DFT results

Within PBE0-D3(BJ)//ωB97X-D3(BJ), the gas-phase oxidative addition of CH3CH2I to Pt(CH3)2 to form Pt(C2H5)(CH3)2I (remark: the same calculation in ωB97M-V missed its lab check on transition metals' reaction enthalpies) is found to have a ΔrH(298 K) of -138.7 kJ/mol.